Calculations on the wet-chemical oxidation of the Si-Ge bond in SiGe (Si(GeH3)2(OH)-GeH3 cluster) by F⁻-containing aqueous H2O2 (3 further explicit waters, etchant at 1 mol/L, its parts already together, multistep oxidation) with ωB97M-V/SMD//B3LYP-D4 (remark: this method missed its lab check; ωB97M-V's barriers for Ge and SiGe are far above those from measured etch rates) yield a free energy of activation ΔG_act (25 °C, max. rise from reactants or any prior minimum) of 79.2 kJ mol⁻¹ and a log10 k (Eyring, per bond, k in s⁻¹, 25 °C, 1 M preassociated etchant) of -1.1.